Computed values

Within r2SCAN+U, the (1-10) surface of Cu1 Gd3 O6 in #2 is found to have a surface energy γ of 0.9 J/m^2. Within r²SCAN, the (110) surface of Fe2 In1 Ti1 in #225 is found to have a surface energy γ of 1.5 J/m^2.